Simulation summary

Within DFT-r2SCAN, the (11-20) rhombohedral VHf2TaC4 surface [R-3m] (6.3 Å film) is found to have a density of states within about 0.2 eV of the Fermi level of 0.352 states/eV per atom.